Ta(NMe2)5 adsorbed on bare β-Si3N4(0001), adsorbed as the whole molecule, 0.67 per square nanometre by ωB97M-V//r²SCAN+rVV10 (remark: not checked against measurements; the surface is metastable, as it has a lower form; at best metastable, as a reacted form is lower in r2SCAN+rVV10) => E_ad (negative values indicate attraction to the surface) -4.33 eV
Si(OEt)4 adsorbed on W(110), with half a layer of O in threefold hollows (2×1), adsorbed as the whole molecule, 0.88 per square nanometre by rev-vdW-DF2 (remark: not checked against measurements) => E_ad (negative values indicate attraction to the surface) -1.26 eV
ethyl mercaptan adsorbed on a bare NiO(100) surface, adsorbed as the whole molecule, 0.73 per square nanometre by rev-vdW-DF2//r²SCAN+rVV10 (remark: not checked against measurements; no Hubbard U) => E_ad (negative values indicate attraction to the surface) -0.97 eV
ring fragment cyclo[C(CH3)(SiH3)CHCHCHCH] on Si-terminated ZrSi2(021), axes c < a < b by optB88-vdW//rev-vdW-DF2 (remark: the same calculation in rev-vdW-DF2 missed its lab check) => adsorption energy, with more negative values meaning stronger binding -1.18 eV, reaction energy to form it from the gases CH4, SiH4 and H2 5.40 eV
WF6 on clean B3 (zinc-blende) ZnS(110), adsorbed as the whole molecule, 0.82 per square nanometre by r²SCAN+rVV10 (remark: this method missed its lab check) => E_ad (negative values indicate attraction to the surface) -0.46 eV
Hf/N-terminated HfN(100) with adsorbed (CH3)3CNH2 by r²SCAN+rVV10//rev-vdW-DF2 (remark: the same calculation in rev-vdW-DF2 missed its lab check) => adsorption energy, with more negative values meaning stronger binding -1.45 eV, reaction energy to form it from the gases CH4, NH3 and H2 1.48 eV
atomic I adsorbed on Ir(111) precovered with 1.9 (EtCp) per nm², 1.61 nm² cell by r²SCAN+rVV10//rev-vdW-DF2 (remark: the same calculation in rev-vdW-DF2 missed its lab check on clean surfaces) => adsorption energy, with more negative values meaning stronger binding -3.08 eV
Al(CH3)3(ads) on Al3Ta(110) (Al-term., 8.6 CH3/nm² preadsorbed), 1.4 nm² surface supercell by optB88-vdW//rev-vdW-DF2 (remark: the same calculation in rev-vdW-DF2 missed its lab check on clean surfaces; an adsorbed state may be short-lived; it may split as it lands; the layer has a lower arrangement that the search missed) => adsorption energy, with more negative values meaning stronger binding -0.65 eV